With LAK on r2SCAN geometries, we obtain for an In atom (bonded to 5 O at 2.04 to 2.19 Å) in amorphous InGaZnO₄ with a low mass density of 5.53 g cm⁻³ (pristine, quenched model 5) (remark: such values missed their lab check, which had only other elements; a learned potential made the glass) a nuclear quadrupole interaction constant C_Q(¹¹⁵In) of 179 MHz.